SnC2O4 (C2/c) by HSE06 → computed largest energy gap near the Fermi level 3.810 eV, computed energy gap between occupied and unoccupied states 3.810 eV
Mg3CdSe4 (P-43m, cubic), point defect P_Se, 1 out of 16 by r²SCAN → computed largest energy gap near the Fermi level 2.379 eV, computed energy gap between occupied and unoccupied states 0.000 eV